Crystal	Symmetry	Case	Method	Result
C10H14MgN4O8	P-1	-1.5% biaxial strain in the (001) plane	HSE06+D3	maximum first-shell bond length around hydrogen 1.083 Å
n-butane (C4H10)	-	at 3 gigapascals	HSE06+D3	maximum first-shell bond length around hydrogen 1.094 Å; (V − V_0)/V_0 -18.14 %